Computed values

AgS (silver sulfide) (R3m) / r²SCAN / formation energy 0.0 eV/atom